First-principles data

At the r2SCAN+rVV10 level, SiHMe3 adsorbed on aminated monoclinic HfO2(001), with 3.8 bridging NH2 and 3.8 bridging OH per nm² (molecular adsorption, coverage 0.95 nm⁻²) (remark: the surface is metastable, as it has a lower form) shows a shortest H(adsorbate)-Hf(surface) bond length of 2.33 Å.